Simulation summary

layered hexagonal (held flat) Ga0.75Sc0.25N with La on 12.5% of the cation sites, stress-free, one quasi-random Ga30Sc12La6N48 cell by DFT-PBEsol (remark: the same calculation in HSE06 missed its lab check) => calculated VBM–CBM gap (counting any defect levels) 1.25 eV